Simulation summary

| formula | symmetry | system | method | remark | calculated band gap [eV] |
|---|---|---|---|---|---|
| CuAsPCl | P3m1 | using the CuSbPCl cell parameters | GW (G0W0 from PBE) | doubtful: the step to a band edge, which was taken from another method's bands, may not hold here | 0.5 |